First-principles data

NNbTa (space group P31m, no. 157), neutral H interstitial, 27-atom cell; PBE; largest shift of a host atom: 0.027 Å
Cd2MgSe4Zn (space group R3m, no. 160), As substitutional on Se (next to 3 Cd and 1 Mg), 25% As; HSE06 (remark: doubtful); calculated widest gap near the Fermi level: 0.523 eV; net spin moment of the cell: 0.000 μB; largest spin moment on one atom: 0.000 μB
MoS4Ti (space group P-6m2, no. 187); LDA (remark: doubtful); density of states within about 0.4 eV of the Fermi level: 0.222 states/eV per atom
LiAlO2 (space group Pna21), Zn substituting for Li, 1 in 8; PBEsol; calculated widest gap near the Fermi level: 4.075 eV; calculated gap between filled and empty levels: 0.000 eV
W2Se3Te (space group Pmn21); r2SCAN; calculated band gap: 1.00 eV
CGe2N8Si3 (space group Pm, no. 6); r2SCAN; volume: 10.3 Å³ per atom
HfTiIr2Si4 (space group Pm), neutral Hf vacancy, 32-atom cell, from the pure elements; PBE (remark: doubtful: it includes the strain energy of another functional's geometry); formation energy: 1.14 eV
GeSe6Sn2 (space group C2/m, no. 12), 2D slab, 1 layer; HSE06; ionization potential: 6.34 eV